Computed values

According to r2SCAN+rVV10, RbGaAs (C2/m) has a Vzz at the Rb nucleus of 3.21 ×10²¹ V/m², an EFG asymmetry (Rb) of 0.75, a magnitude of the Rb quadrupole coupling constant of 10.4 MHz, a highest Rb NQR frequency of 5.64 MHz, a Vzz at the Ga nucleus of -3.67 ×10²¹ V/m² and an EFG asymmetry (Ga) of 0.79. According to r²SCAN, Y6PdSi2 (P-62m) has a Vzz at the Pd nucleus of 10.6 ×10²¹ V/m², an EFG asymmetry (Pd) of 0.00, a magnitude of the Pd quadrupole coupling constant of 170 MHz, a highest Pd NQR frequency of 50.9 MHz, a Vzz at the Si nucleus of 1.09 ×10²¹ V/m² and an EFG asymmetry (Si) of 0.00. At the r²SCAN level, KH3P2O6 (P21/c) shows a Vzz at the K nucleus of 1.60 ×10²¹ V/m², an EFG asymmetry (K) of 0.88, a magnitude of the K quadrupole coupling constant of 2.33 MHz and a highest K NQR frequency of 1.31 MHz. According to r2SCAN+rVV10, CsNaGa2Cl8 (R-3) has a Vzz at the Cs nucleus of -0.92 ×10²¹ V/m², an EFG asymmetry (Cs) of 0.00, a magnitude of the Cs quadrupole coupling constant of 0.076 MHz, a highest Cs NQR frequency of 0.016 MHz, a Vzz at the Na nucleus of -0.056 ×10²¹ V/m² and an EFG asymmetry (Na) of 0.00. At the r²SCAN level, PdAuZn6 (#12) shows a Vzz at the Pd nucleus of -2.81 ×10²¹ V/m², an EFG asymmetry (Pd) of 0.60, a magnitude of the Pd quadrupole coupling constant of 44.8 MHz and a highest Pd NQR frequency of 12.7 MHz. At the r2SCAN+U level, LaYMo2O8 (#82) shows a Vzz at the La nucleus of -0.67 ×10²¹ V/m², an EFG asymmetry (La) of 0.09, a magnitude of the La quadrupole coupling constant of 3.33 MHz, a highest La NQR frequency of 0.713 MHz, a Vzz at the Y nucleus of -0.111 ×10²¹ V/m² and an EFG asymmetry (Y) of 0.15. According to r²SCAN, La3CoAg2 (#65) has a Vzz at the Co nucleus of 4.54 ×10²¹ V/m², an EFG asymmetry (Co) of 0.70, a magnitude of the Co quadrupole coupling constant of 46.1 MHz, a highest Co NQR frequency of 9.37 MHz, a Vzz at the Ag nucleus of -8.76 ×10²¹ V/m² and an EFG asymmetry (Ag) of 0.04. At the r²SCAN level, SrAlIrO6 (#149) shows a Vzz at the Sr nucleus of -5.50 ×10²¹ V/m², an EFG asymmetry (Sr) of 0.14, a magnitude of the Sr quadrupole coupling constant of 40.5 MHz, a highest Sr NQR frequency of 6.75 MHz, a Vzz at the Al nucleus of -0.53 ×10²¹ V/m² and an EFG asymmetry (Al) of 0.51. At the r2SCAN+rVV10 level, Ra2MgSb2 (Ibam) shows a Vzz at the Ra nucleus of -8.00 ×10²¹ V/m², an EFG asymmetry (Ra) of 0.04, a Vzz at the Mg nucleus of -0.156 ×10²¹ V/m², an EFG asymmetry (Mg) of 0.51, a magnitude of the Mg quadrupole coupling constant of 0.748 MHz and a highest Mg NQR frequency of 0.214 MHz. At the r2SCAN+rVV10 level, NH4Te2 (#121) shows a Vzz at the N nucleus of 0.19 ×10²¹ V/m², an EFG asymmetry (N) of 0.00, a magnitude of the N quadrupole coupling constant of 0.092 MHz, a highest N NQR frequency of 0.069 MHz, a Vzz at the H nucleus of 3.02 ×10²¹ V/m² and an EFG asymmetry (H) of 0.02. According to r²SCAN, TiTa2Nb3 (#12) has a Vzz at the Ti nucleus of 0.62 ×10²¹ V/m², an EFG asymmetry (Ti) of 0.32, a magnitude of the Ti quadrupole coupling constant of 3.72 MHz and a highest Ti NQR frequency of 0.789 MHz. According to r2SCAN+rVV10, Cs4GeS4 (#137) has a Vzz at the Cs nucleus of 5.98 ×10²¹ V/m², an EFG asymmetry (Cs) of 0.86, a magnitude of the Cs quadrupole coupling constant of 0.496 MHz, a highest Cs NQR frequency of 0.098 MHz, a Vzz at the Ge nucleus of 0.92 ×10²¹ V/m² and an EFG asymmetry (Ge) of 0.00. At the r2SCAN+rVV10 level, La4N2Te3 (#15) shows a Vzz at the N nucleus of 0.75 ×10²¹ V/m², an EFG asymmetry (N) of 0.56, a magnitude of the N quadrupole coupling constant of 0.368 MHz and a highest N NQR frequency of 0.328 MHz. According to r²SCAN, PbMgCdO4 (#74) has a Vzz at the Cd nucleus of -3.65 ×10²¹ V/m² and an EFG asymmetry (Cd) of 0.54. At the r²SCAN level, SrFePtO6 (#149) shows a Vzz at the O nucleus of -8.39 ×10²¹ V/m², an EFG asymmetry (O) of 0.86, a magnitude of the O quadrupole coupling constant of 5.19 MHz and a highest O NQR frequency of 1.40 MHz. At the r²SCAN level, CaNiCN (#129) shows a Vzz at the Ca nucleus of 0.57 ×10²¹ V/m², an EFG asymmetry (Ca) of 0.00, a magnitude of the Ca quadrupole coupling constant of 0.565 MHz, a highest Ca NQR frequency of 0.121 MHz, a Vzz at the Ni nucleus of -1.60 ×10²¹ V/m² and an EFG asymmetry (Ni) of 0.00.